DFT results

WReS4 (P-1, No. 2), sheet, 2-layer stack
functional: TM
electron affinity: 5.62 eV

Fe2CoAl (F-43m), (110) surface, 9.9 Å film
functional: DFT-HSE06
density of states within about 0.2 eV of the Fermi level: 0.275 states/eV per atom
spin polarisation near the Fermi level: 6.61 %
largest spin moment on one atom: 3.110 μB

ThRhSb (F-43m), (110) surface, 4.7 Å film
functional: DFT-HSE06
ionization potential: 3.77 eV

Mg3Y3AgCuZn (P-6, No. 174), neutral Y vacancy, 27-site supercell, all Δμ = 0 relative to the elemental phases
functional: DFT (LDA)
remark: doubtful: it includes the strain energy of another functional's geometry
formation energy: 2.64 eV

InGa3Te3Se (P3m1, No. 156), As substituting for Se, 1/4 substitution
functional: HSE06+D3(BJ)
remark: doubtful
net spin moment of the cell: 0.500 μB
largest spin moment on one atom: 0.099 μB

ZrGe (Cmcm), (010) surface, 10.1 Å film
functional: PET-MAD-S 1.6 (machine-learned potential)
surface energy: 1.30 J/m2

YNi2Cu4 (I4/mmm)
functional: DFT-HSE06
remark: doubtful: it includes the strain energy of another functional's geometry
formation energy: -0.10 eV/atom

WPd4(10-11) (R-3m, No. 166), slab thickness = 4.8 Å
functional: DFT-HSE06
density of states within about 0.2 eV of the Fermi level: 0.665 states/eV per atom

STO (R3m, No. 160)
functional: DFT-r2SCAN
bulk modulus: 153 GPa
experiment: SrTiO3 (Pm-3m): bulk modulus 176 GPa

FrMnF3 (Pm-3m, No. 221), neutral Mn vacancy, 30-site supercell, all Δμ = 0 relative to the elemental phases
functional: DFT-PBEsol
remark: doubtful
formation energy: 0.42 eV

Ba2WO3F4 (Cc)
functional: DFT-PBEsol
mean distance from Ba to its 10 nearest neighbours: 2.798 Å

Ti3Pt2NiGe3 (Imm2, No. 44)
functional: DFT-r2SCAN
electron effective mass: 1.48 m_e